Computed values

surface formed when 8.5 F atoms per nm² are added to clean Si(100) with p(2×2) dimer buckling, recoil ejection of SiF2 from the surface, kick along the outward normal to the group SiF2 as a whole, which has 2 Si-Si bonds to the surface and whose Si lies 1.49 Å below the highest atom, 1.18 nm² cell at 0 K
functional: r2SCAN meta-GGA
remark: Bader's method divides the host's own bonds unreliably
initial Bader charge of the Si recoil atom: 1.54 e
average Bader charge on the bonded Si neighbours prior to recoil: 0.01 e